First-principles data

CoNiSi (Pnma); r²SCAN; shear modulus G: 94.2 GPa; elastic modulus: 246 GPa; Poisson's coefficient ν: 0.30; ρ: 7.58 g/cc; B: 208 GPa; elastic anisotropy index Aᵁ: 0.18